Simulation summary

At the r²SCAN level, CaAs2 [C2/m] shows a V/N of 25.2 Å3/atom.

At the HSE level, Na8ZnMn2O3F8 [P3m1] shows a V/N of 12.6 Å3/atom.

According to HSE, In2MoO5 [P21/c] has a V/N of 11.9 Å3/atom.

According to r2SCANh, Li3Mg2Ni2RuO8 [Cmm2] has a V/N of 8.9 Å3/atom.